{"compound": "a Σ9(114) grain boundary in Cu with O in hole 1 and O for its roomy atom", "method": "PET-MAD (a learned potential)", "mean segregation energy ΔE_seg per point defect [eV]": -0.5, "grain boundary formation energy [J m-2]": 0.0938, "grain boundary excess volume [Å]": 0.788}
{"compound": "Σ = 19 (331) copper grain boundary, modeled in a supercell 2 times the base cell, with a substitutional sulfur solute on the expanded site", "method": "DFT-r2SCAN", "mean segregation energy ΔE_seg per point defect [eV]": -0.741, "grain boundary formation energy [J m-2]": 0.49, "grain boundary excess volume [Å]": 0.760, "GB resistance-area product (RA) [fΩ m²]": 0.6577}
{"compound": "(21-30) ruthenium grain boundary (form 2) containing a monovacancy on the spacious lattice site", "method": "PET-MAD (a learned potential)", "mean segregation energy ΔE_seg per point defect [eV]": -1.15, "grain boundary formation energy [J m-2]": 2.19, "grain boundary excess volume [Å]": 0.357}
{"compound": "Ru (10-11) GB with C_i (site 2) + V_Ru (loose site) in a 2× cell", "method": "PET-MAD (a learned potential)", "mean segregation energy ΔE_seg per point defect [eV]": -0.338, "grain boundary excess volume [Å]": 0.676}
{"compound": "Σ27(115) boundary of Co co-doped with H (interstitial sites 1 and 2) and Si (small-volume substitutional site)", "method": "PET-OMATPES (a learned potential)", "mean segregation energy ΔE_seg per point defect [eV]": -0.21, "grain boundary formation energy [J m-2]": 0.581, "grain boundary excess volume [Å]": 0.923}
{"compound": "a Σ5(310) grain boundary in W with Cl in hole 1 and S for its roomy atom, in a 2-fold cell", "method": "PET-MAD (a learned potential, grain ang: 15, relaxed ang: 11)", "mean segregation energy ΔE_seg per point defect [eV]": -2.38, "grain boundary excess volume [Å]": 1.16}
{"compound": "Σ = 5 (310) molybdenum grain boundary modeled in a 2-fold cell with sulfur segregated to the spacious substitutional site", "method": "DFT-r2SCAN", "mean segregation energy ΔE_seg per point defect [eV]": -1.85, "grain boundary formation energy [J m-2]": 0.891, "grain boundary excess volume [Å]": 0.673, "GB resistance-area product (RA) [fΩ m²]": 0.9738}
{"compound": "Cu Σ7(123) GB + V_Cu (loose site) + V_Cu (tight site)", "method": "PET-MAD (a learned potential, grain ang: 18, relaxed ang: 13)", "mean segregation energy ΔE_seg per point defect [eV]": -1.19, "grain boundary formation energy [J m-2]": 0.924, "grain boundary excess volume [Å]": 0.241}
{"compound": "S-decorated Ru (20-23) grain boundary (interstitial site 1 + loose substitutional site)", "method": "PET-MAD (a learned potential)", "mean segregation energy ΔE_seg per point defect [eV]": -1.32, "grain boundary formation energy [J m-2]": 0.116, "grain boundary excess volume [Å]": 0.959}
{"compound": "a Σ3(111) grain boundary in Ir with H in hole 1", "method": "PET-MAD (a learned potential)", "mean segregation energy ΔE_seg per point defect [eV]": -0.27, "grain boundary formation energy [J m-2]": -0.614, "grain boundary excess volume [Å]": 0.547}
{"compound": "a Σ17(530) grain boundary in Mo with O in hole 2", "method": "DFT-r2SCAN", "mean segregation energy ΔE_seg per point defect [eV]": -2.39, "grain boundary formation energy [J m-2]": 0.746, "grain boundary excess volume [Å]": 0.466, "GB resistance-area product (RA) [fΩ m²]": 1.071}
{"compound": "Σ7(123) grain boundary in W with F at interstitial site 2 and O at interstitial site 3 in a 2-fold supercell", "method": "PET-MAD (a learned potential)", "mean segregation energy ΔE_seg per point defect [eV]": -3.20, "grain boundary excess volume [Å]": 0.605}
{"compound": "Σ5(310) grain boundary in copper with interstices 1 and 2 occupied by carbon and interstice 3 by oxygen", "method": "PET-MAD (a learned potential)", "mean segregation energy ΔE_seg per point defect [eV]": -0.587, "grain boundary formation energy [J m-2]": -0.451, "grain boundary excess volume [Å]": 1.16}
{"compound": "Σ19(116) grain boundary in Rh with H at interstitial site 1, S at interstitial site 3, substitutional H at the loose site and substitutional P at the tight site", "method": "PET-MAD (a learned potential)", "mean segregation energy ΔE_seg per point defect [eV]": -0.668, "grain boundary formation energy [J m-2]": 0.326, "grain boundary excess volume [Å]": 0.963}
{"compound": "Σ13(510) boundary of W with Si segregated to both interstitial position 1 and the spacious substitutional site", "method": "PET-MAD (a learned potential)", "mean segregation energy ΔE_seg per point defect [eV]": -1.29, "grain boundary excess volume [Å]": 1.22}
{"compound": "a Σ19(331) grain boundary in Rh with N in hole 1", "method": "DFT-r2SCAN", "mean segregation energy ΔE_seg per point defect [eV]": -1.02, "grain boundary formation energy [J m-2]": 0.225, "grain boundary excess volume [Å]": 0.625, "GB resistance-area product (RA) [fΩ m²]": 0.632}
{"compound": "Σ5(310) grain boundary of W doped interstitially with P at site 1", "method": "LDA (VASP, on a learned potential's structure)", "mean segregation energy ΔE_seg per point defect [eV]": -2.69}
{"compound": "a (20-23) grain boundary in Ru with O in hole 1 and O in hole 2", "method": "PET-MAD (a learned potential)", "mean segregation energy ΔE_seg per point defect [eV]": -1.51, "grain boundary formation energy [J m-2]": -0.0905, "grain boundary excess volume [Å]": 0.664}
{"compound": "Co Σ19(331) GB with C substituting for Co at the open site", "method": "LDA (VASP)", "mean segregation energy ΔE_seg per point defect [eV]": -0.313, "grain boundary formation energy [J m-2]": 1.11}
{"compound": "Σ11(113) GB in Co with interstitial N at site 1", "method": "r²SCAN (our DFT code, relaxing)", "mean segregation energy ΔE_seg per point defect [eV]": -0.23, "grain boundary formation energy [J m-2]": 0.195, "grain boundary excess volume [Å]": 0.404, "GB resistance-area product (RA) [fΩ m²]": 0.9147}
{"compound": "a Σ11(113) grain boundary in Cu with C in hole 1, in a 2-fold cell", "method": "LDA (VASP, on a learned potential's structure, mesh ang: 40)", "mean segregation energy ΔE_seg per point defect [eV]": -0.942, "grain boundary formation energy [J m-2]": -0.357}
{"compound": "molybdenum Σ = 3 (112) boundary with one compressed-site vacancy per 2-fold supercell", "method": "DFT-r2SCAN", "mean segregation energy ΔE_seg per point defect [eV]": -0.535, "grain boundary formation energy [J m-2]": 2.32, "grain boundary excess volume [Å]": 0.496, "GB resistance-area product (RA) [fΩ m²]": 0.8296}
{"compound": "a Σ3 twist (110) grain boundary in Mo with C in hole 2 and its tight atom taken out", "method": "PET-MAD (a learned potential)", "mean segregation energy ΔE_seg per point defect [eV]": -0.564, "grain boundary excess volume [Å]": 0.597}
{"compound": "Σ5(210) boundary in cobalt with B occupying interstice 1 and H occupying interstice 3", "method": "PET-OMATPES (a learned potential)", "mean segregation energy ΔE_seg per point defect [eV]": -1.30, "grain boundary formation energy [J m-2]": -1.52, "grain boundary excess volume [Å]": 0.500}
{"compound": "a Σ5 twist (100) grain boundary in Co, second form, with B in hole 1 and S in hole 2 and S for its roomy atom", "method": "PET-OMATPES (a learned potential)", "mean segregation energy ΔE_seg per point defect [eV]": -1.72, "grain boundary formation energy [J m-2]": -1.06, "grain boundary excess volume [Å]": 1.12}
{"compound": "Σ7 (111) twist boundary in rhodium with the atom at its smallest-volume site removed", "method": "PET-MAD (a learned potential)", "mean segregation energy ΔE_seg per point defect [eV]": -0.666, "grain boundary formation energy [J m-2]": 1.10, "grain boundary excess volume [Å]": 0.303}
{"compound": "Ru (20-21) grain boundary with co-segregated S (interstitial position 1) and O (interstitial position 2)", "method": "r²SCAN (our DFT code, relaxing)", "mean segregation energy ΔE_seg per point defect [eV]": -1.88, "grain boundary formation energy [J m-2]": -1.49, "grain boundary excess volume [Å]": 0.977, "GB resistance-area product (RA) [fΩ m²]": 0.9537}
{"compound": "Σ9(221) grain boundary in Co with S at interstitial site 1", "method": "PET-OMATPES (a learned potential)", "mean segregation energy ΔE_seg per point defect [eV]": -0.911, "grain boundary formation energy [J m-2]": 0.548, "grain boundary excess volume [Å]": 0.653}
{"compound": "a Σ3(112) grain boundary in Ir with Si for its roomy atom", "method": "PET-MAD (a learned potential)", "mean segregation energy ΔE_seg per point defect [eV]": -0.294, "grain boundary excess volume [Å]": 0.817}
{"compound": "Cu Σ3(111) GB with interstitial B at site 1 and B substituting for Cu at the tight site", "method": "r²SCAN (our DFT code, relaxing)", "mean segregation energy ΔE_seg per point defect [eV]": -0.515, "grain boundary formation energy [J m-2]": -2.97, "grain boundary excess volume [Å]": 2.30, "GB resistance-area product (RA) [fΩ m²]": 0.6182}
{"compound": "Σ11(113) GB in Ir with interstitial H (site 1) and substitutional Cl (compressed site)", "method": "DFT-r2SCAN", "mean segregation energy ΔE_seg per point defect [eV]": -1.39, "grain boundary formation energy [J m-2]": -3.02, "grain boundary excess volume [Å]": 1.73, "GB resistance-area product (RA) [fΩ m²]": 0.6914}
{"compound": "Mo Σ9(114) GB with interstitial S (site 1), interstitial C (site 2) and substitutional S (small-volume site)", "method": "PET-MAD (a learned potential)", "mean segregation energy ΔE_seg per point defect [eV]": -1.84, "grain boundary excess volume [Å]": 1.82}